Calculated properties

Compound	Space group	System	Functional	Remark	Result
Dy₃AgGeS₇	#173	Fe atom occupying a Dy lattice site	r2SCAN with HSE06 band edges	-	PL FWHM (300 K, electron capture, initial charge 0) 0.34 eV
SSe3Sr4	R-3m, #166	Sr vacancy (V_Sr), site 6c at 0 0 0.13	r2SCAN+rVV10 with HSE06 band edges	-	PL FWHM (300 K, electron capture, initial charge -1) 0.38 eV
InAl3As4	P-43m	Sn on In's site	r2SCAN with HSE06 band edges	-	emission FWHM at 300 K for hole capture in charge state 0 0.21 eV
La2MoO6	I4_1/acd, #142	H at an interstitial site (H_i)	r2SCAN with HSE06 band edges	-	emission FWHM at 300 K for hole capture in charge state 0 0.66 eV
Lu3O6Sc	R-3, #148	Sc interstitial (Sc_i)	r2SCAN with HSE06 band edges	-	emission FWHM at 300 K for hole capture in charge state +2 0.66 eV
garnet-type Ca3O12Te2Zn3	-	Ca vacancy (V_Ca)	r2SCAN with HSE06 band edges	-	PL FWHM (300 K, electron capture, initial charge -1) 0.65 eV
Cd3MgS4	P-43m, #215	vanadium substituting for Mg	r2SCAN+rVV10 with HSE06 band edges	-	emission FWHM at 300 K for hole capture in charge state 0 0.38 eV
ferroelectric LiO3Ta	R3c, #161	N at an interstitial site (N_i)	HSE06	-	PL FWHM (300 K, electron capture, initial charge +3) 0.98 eV
SrCaNF	R3m	F vacancy	r2SCAN with HSE06 band edges	-	PL FWHM (300 K, electron capture, initial charge +1) 0.42 eV
OsSbSe	P2_1/c, #14	Br substituting for Se (Br_Se)	r2SCAN with HSE06 band edges	further charges may be stable	emission FWHM at 300 K for hole capture in charge state 0 0.25 eV
RbGaCr2O8	C2/m	P on Cr's site	r2SCAN with HSE06 band edges	-	PL FWHM (300 K, electron capture, initial charge 0) 0.64 eV
Ca5O6Zn	C2/m, #12	Zn vacancy (V_Zn)	r2SCAN with HSE06 band edges	-	PL FWHM (300 K, electron capture, initial charge -1) 0.59 eV